PBE gives AgCu4PdSn2 (R3m) a volume of 16.0 Å³/atom.

r²SCAN predicts that rhombohedral Mg4 O7 Zn3 (R-3m) (under biaxial strain of +1.2% in the (0001) plane) has a hole mass (harmonic mean over directions) of 1.325 m_e, an energy relative to the unstrained cell of 3.202 meV/atom and a mean in-plane stress, positive in tension of 4.426 GPa.

PBEsol+D3(BJ) gives monoclinic As2 Ga4 P3 Sb1 (Cm) (under biaxial strain of +1% in the (001) plane) (remark: doubtful: the gap is so narrow that the bands may be crossed or inverted) a theoretical smallest direct gap of 0.516 eV.

PBEsol gives CaCu5-type lanthanum pentanickel (at 16 GPa) a density of states within about 0.2 eV of the Fermi level of 1.022 states/eV per atom, a spin polarisation near the Fermi level of -7.92 % and a largest spin moment on one atom of 0.248 μB.

PBEsol predicts that orthorhombic Ga1 Li1 Mg14 (Amm2) has a density of states within about 0.4 eV of the Fermi level of 0.385 states/eV per atom.

PET-OMat-S (machine-learned potential) gives tetragonal Cu2 Ga1 In1 Se4 (I-4) (ε_biax = +2.4% in the (001) plane, all other strains zero) an energy relative to the unstrained cell of 9.839 meV/atom and a mean in-plane stress, positive in tension of 2.607 GPa.

PBE0@PBE predicts that tetragonal Hf2 O8 Si1 Sn1 (I-4m2) (under biaxial strain of +1% in the (001) plane) has a theoretical band gap of 6.09 eV.

r²SCAN gives a two-dimensional structure of Br1 I1 Pb1 (remark: doubtful) an electron affinity of 3.97 eV.

PBEsol gives orthorhombic ordered Ga0.75Al0.25As (Amm2) (shear strain of +2.25% between the [100] and [010] directions) an energy relative to the unstrained cell of 1.012 meV/atom and a shear stress of 0.644 GPa.

GW (G0W0@PBE) predicts that rhombohedral BaTiO3 (R3m) has a theoretical band gap of 3.91 eV. Measurements on BaTiO3 (tetragonal, P4mm) find a band gap of 3.3 eV.

PBE+D3(BJ) predicts that rhombohedral P2 Pb1 Si1 (R3m) (under biaxial strain of +0.8% in the (0001) plane) has an energy relative to the unstrained cell of 1.262 meV/atom and a mean in-plane stress, positive in tension of 0.980 GPa.

PBE+D3(BJ) gives orthorhombic Br1 Cl1 N2 Zr2 (Pmm2) (under biaxial strain of +1.6% in the (001) plane) a lowest optical phonon at the zone centre (negative if imaginary) of 57.75 cm⁻¹ and a mean electronic relative permittivity of 5.720.